| Compound | Space group | Case | Functional | Remark | Result | experiment |
|---|---|---|---|---|---|---|
| Co3Fe4 | - | film, in (001) orientation,, approx. thickness: 10 Å, orientation: {100} (parent cubic basis), substitution: Cr for outermost Fe | HSE | - | electronic density of states near the Fermi level (within about 0.2 eV) 0.207 states/eV per atom; spin polarisation near the Fermi level 11.08 %; maximum atom-resolved spin moment 3.196 μ_B | - |
| CrMn4Ti3 | Im-3m, no. 229 | - | LDA | doubtful: the smearing may have much effect on the result | maximum atom-resolved spin moment 0.000 μ_B | - |
| Sn3TaS6Se2 | Pm, no. 6 | - | r²SCAN+rVV10 | - | E_form -0.67 eV per atom | - |
| Pd2Ni2GeTi | P4mm, no. 99 | - | LDA | doubtful: the average over energy may be far from the value at the Fermi level itself, and can even change the other way | electronic density of states near the Fermi level (within about 0.4 eV) 0.551 states/eV per atom | - |
| Ir3Sc5 | P6_3/mcm, no. 193 | neutral Sc vacancy (VSc) (3-fold site), 32-atom simulation cell | r²SCAN | - | electronic density of states near the Fermi level (within about 0.4 eV) 0.695 states/eV per atom | - |
| Ru2BiScO6 | R3, no. 146 | Mg-for-Sc substitution (MgSc), substituted fraction x = 1/4 | BEEF-vdW | doubtful: the average over energy may be far from the value at the Fermi level itself, and can even change the other way | electronic density of states near the Fermi level (within about 0.4 eV) 0.716 states/eV per atom | - |
| PtTi3O | I4/mcm, no. 140 | Zr-for-Ti substitution (ZrTi) (15-fold site), 4.17% Zr doping | r²SCAN+rVV10 | - | electronic density of states near the Fermi level (within about 0.4 eV) 0.892 states/eV per atom | - |
| Sc2AsSe | P4/mmm | neutral As-on-Sc antisite (next to 4 As and 2 Se), 32-atom cell | r²SCAN+SOC | - | electronic density of states near the Fermi level (within about 0.4 eV) 0.422 states/eV per atom | - |
| Mg2Cd3S3Se2 | Cm | N substituting for S (next to 1 Cd and 3 Mg), 1 in 9 | SevenNet-0 (machine-learned potential) | - | substitutional energy 2.89 eV | - |
| RhMo3 | Pm-3n, no. 223 | - | HSE | - | electronic density of states near the Fermi level (within about 0.4 eV) 0.878 states/eV per atom | - |
| full-Heusler Mn2TiGe | Fm-3m, no. 225 | - | BEEF-vdW | - | calculated bandgap 0.00 eV | - |
| Mo6Cr7 | R-3m | - | SevenNet-0 (machine-learned potential) | - | compression modulus 255 GPa | - |
| Pt2Ti2GeSi | R3m, no. 160 | - | PET-OMAD-S (machine-learned potential) | - | GH 63.35 GPa; Young's modulus (Voigt–Reuss–Hill average) 168.4 GPa; elastic stiffness constant C11 259.9 GPa; elastic stiffness constant C12 121.9 GPa; elastic stiffness constant C13 109.9 GPa; elastic stiffness constant C33 273.9 GPa | - |
| Ca3Ba3As2P4 | P-62m, no. 189 | neutral As self-interstitial (As_i), 36-atom supercell, referenced to the pure elements | GGA-PBEsol | - | E_form 0.94 eV | - |
| Mo8Ti | C2/m, no. 12 | (100) facet, 6.0-Å-thick slab | HSE | - | electronic density of states near the Fermi level (within about 0.2 eV) 0.747 states/eV per atom | - |
| Hf2Sc2N3 | P-1, no. 2 | neutral Hf vacancy (VHf), 28-atom supercell, referenced to the pure elements | BLYP | doubtful: it includes the strain energy of another functional's geometry | E_form 2.62 eV | - |
| IrTa4 | I4/m, no. 87 | - | GGA-PBEsol | - | E_form -0.29 eV per atom | - |
| CeYbSe3 | Cmcm, no. 63 | (110) facet, 7.6-Å-thick slab | HSE | - | calculated bandgap 0.50 eV | - |
| Zr2NiS4 | Cm | (010) surface, 3.6 Å film | r²SCAN+rVV10 | - | VBM depth below vacuum 5.38 eV | - |
| FeV4Ge3 | I4/mcm, no. 140 | - | GGA-PBEsol | - | elastic stiffness constant C13 97.36 GPa; elastic stiffness constant C33 372.7 GPa; elastic stiffness constant C44 83.81 GPa; maximum atom-resolved spin moment 1.769 μ_B; Poisson's ratio from the Hill-averaged bulk and shear moduli 0.268; longitudinal wave velocity of the polycrystalline aggregate 6.625 km s⁻¹ | - |
| silver aluminum telluride (AgAlTe2) | I-42d, no. 122 | W-for-Ag substitution (WAg), substituted fraction x = 1/8 | HSE | doubtful: a missing or small moment may come from starting with too little spin, or none | calculated largest gap near EF 0.744 eV; calculated gap between the highest occupied and lowest unoccupied levels 0.000 eV; M_tot per cell 1 μ_B; maximum atom-resolved spin moment 0.532 μ_B | undoped AgAlTe2 (I-42d): band gap 2.27 eV |
| HgAg2GeTe4 | I-42m, no. 121 | (100) facet, 15.8-Å-thick slab | r²SCAN | - | avg. NN distance rNN 2.661 Å; film thickness (nucleus to nucleus) 16.04 Å; minimum interatomic distance 2.540 Å | - |
| Ga2In2PAs3 | Pm, no. 6 | neutral In vacancy (VIn) (next to 3 As and 1 P), 32-atom simulation cell | LDA | doubtful | M_tot per cell 0.000 μ_B; maximum atom-resolved spin moment 0.000 μ_B | - |
| Au5Zn2Ga2 | C2/m | - | MACE-MPA-0 (machine-learned potential) | - | min. optical phonon freq. at Γ (imag. as negative) 35.72 1/cm | - |
| CuPd2La2 | Immm, no. 71 | (100) facet, 9.1-Å-thick slab | HSE | doubtful: it includes the strain energy of another functional's geometry | specific surface energy 1.05 J m-2 | - |
| Rh9Sc2La | C2/m, no. 12 | (100) facet, 12.6-Å-thick slab | HSE | doubtful: it includes the strain energy of another functional's geometry | specific surface energy 1.85 J m-2 | - |
| ZrHf4C4 | I4/m, no. 87 | - | r²SCAN | - | electronic density of states near the Fermi level (within about 0.4 eV) 0.260 states/eV per atom | - |
| Pt2Se3Te | - | two-dimensional crystal | rVV10 | - | VBM depth below vacuum 5.26 eV | - |
| CdZnI4 | P-4m2 | Cu substituting for Zn, 1 in 4 | DSH | - | calculated largest gap near EF 3.305 eV; calculated gap between the highest occupied and lowest unoccupied levels 0.000 eV | - |
| Pd6Ga8Al | R-3 | (10-11) surface, 11.7 Å film | HISS | - | calculated bandgap 0.00 eV | - |
| Al4In4As5Sb3 | Cm, no. 8 | neutral Al antisite on the As site (AlAs) (site 3 of 5), 32-atom simulation cell | HSE | - | calculated gap between the highest occupied and lowest unoccupied levels 0.000 eV | - |
| CuAgBaSb2 | P4/nmm, no. 129 | - | GGA-PBEsol | without LO-TO splitting | ω_max(Γ) 179 1/cm | - |